Calculated properties

formula; space group; case; method; result
Li; Im-3m; (110) surface, 9.7 Å film; GGA-PBE; mean density of states in a window of roughly ±0.2 eV centred on EF 0.514 states/eV per atom
Si₂W; -; (0001) slab, about 9 Å thick, with Ta for the outermost W; GGA-PBE; computed VBM–CBM gap 0.00 eV